Calculated properties

With r²SCAN+rVV10, we obtain for Ga-substituted rutile TiO₂ (8-f.u. supercell, 2 Ga_Ti, 1 oxygen vacancy) (lowest-energy configuration found, (110) film coherently strained to RuO₂, space group P1) (remark: not checked against measurements; for one orientation of the dopants; the film keeps a shear from its dopants' order) an imposed in-plane lattice strain via the basal cell edge (+ = tensile) of -2.50 % and an in-plane lattice-mismatch strain via c (negative if compressive) of 4.45 %.